Simulation summary

1. TaAu5 (C2/m), (100) surface, 11.9 Å film: MACE-MPA-0 (machine-learned potential) surface energy 0.78 J/m2
2. Ga3AlN2P2 (Amm2), Zn substituting for Ga (site 1 of 2), 1 in 18: SCAN+rVV10 (remark: doubtful: it includes the strain energy of another functional's geometry) substitution energy 0.74 eV
3. Rb2TeO2F4 (I4/m), (101) surface, 10.2 Å film: r2SCAN+D4 electron affinity 2.45 eV
4. pyrite-type palladium pernitride: WC calculated gap between filled and empty levels 0.052 eV
5. V7Al (R-3m, #166), Ge replacing Al (Ge_Al), 1 out of 4: PBEsol substitution energy -0.52 eV
6. chromium gallium carbide MAX phase, Ca replacing Cr (Ca_Cr), 1 out of 16: PBEsol (remark: doubtful) density of states within about 0.4 eV of the Fermi level 0.817 states/eV per atom, spin polarisation near the Fermi level 10.17 %, net spin moment of the cell 3.785 μB, largest spin moment on one atom 0.632 μB
7. Mn4Co8Zn3In (Pm-3m, #221): PBEsol energy of mixing from MnCo2Zn and MnCo2In in the Fm-3m structure 12.56 meV/atom, shear modulus (Hill average) 78.99 GPa, Young's modulus (Hill average) 209.8 GPa, highest zone-centre vibration of the computed cell 304.7 cm⁻¹, Poisson's ratio (Hill average) 0.328
8. V3Ru (Cmcm), (001) surface, 6.3 Å film: HSE03 calculated band gap 0.00 eV
9. Mn3V3Si2 (Pn-3m, #224): WC (remark: doubtful: it includes the strain energy of another functional's geometry) formation energy -0.27 eV/atom
10. NbSn2S6, Al substituting for Sn in a sheet, 1 in 8: r2SCAN lattice constant a 6.316 Å, height between the outermost atoms 2.858 Å, mean distance from the doped site to its 6 nearest neighbours 2.462 Å, change in area per atom -1.549 %
11. LaCr6S8 (R-3, #148), Cl replacing S (Cl_S) (3-fold site), 1 out of 16: r2SCAN density of states within about 0.4 eV of the Fermi level 0.380 states/eV per atom
12. Al5GaSe6 (Cm, #8): PET-OMAD-S+D3(BJ) (machine-learned potential) shear modulus (Hill average) 22.72 GPa, Young's modulus (Hill average) 56.96 GPa, highest zone-centre vibration of the computed cell 453.6 cm⁻¹, Poisson's ratio (Hill average) 0.254
13. W2OF8 (C2/m, #12), neutral F vacancy (V_F) (site 3 of 3), 33-atom cell, μ_i = μ_i(pure element): HSE06 (remark: doubtful: it includes the strain energy of another functional's geometry) formation energy 4.96 eV
14. W5MoN6 (P3m1, #156), neutral W vacancy (V_W) (site 5 of 5), 48-atom supercell: HSE06 density of states within about 0.4 eV of the Fermi level 0.484 states/eV per atom
15. CuSbSe (Pmn21, #31), (100) surface plane, slab thickness = 3.8 Å: HSE03 (remark: doubtful: this k-mesh is coarse for a metal) electron affinity 4.30 eV
16. CsRb4CuSb2 (R-3m, #166): SevenNet-0 (machine-learned potential) volume 42.2 Å³/atom
17. Rb2NaHgF6 (I4/m, #87), Cs replacing Rb (Cs_Rb), 10% Cs-doped: HSE06 (remark: doubtful: the average over energy may be far from the value at the Fermi level itself, and can even change the other way) density of states within about 0.4 eV of the Fermi level 0.279 states/eV per atom
18. Mg3PtPd2Ga3 (P-62m, #189), (10-10) surface plane, slab thickness = 6.0 Å: TM calculated band gap 0.00 eV
19. FeRh3Al2 (P4/mmm, #123), (101) surface plane, slab thickness = 8.4 Å: MACE-MPA-0 (machine-learned potential) surface energy 2.37 J/m2
20. SrZrPI (R3m, #160), (11-20) surface plane, slab thickness = 6.1 Å: r2SCAN work function 2.36 eV
21. La5YIn6 (C2/m, #12), neutral In vacancy (V_In) (next to 6 In, 7 La and 1 Y), 24-atom supercell: r2SCAN density of states within about 0.4 eV of the Fermi level 0.725 states/eV per atom
22. BiSbTe2Se, sheet: HSE06@PBE ionization energy 5.55 eV
23. MgTiTa (P4/nmm, #129): HSEsol density of states within about 0.2 eV of the Fermi level 0.597 states/eV per atom
24. lanthanum lutetium oxide (C2/m, #12): r2SCAN+D4 (remark: doubtful) hole mass (harmonic mean over directions) 2.243 m_e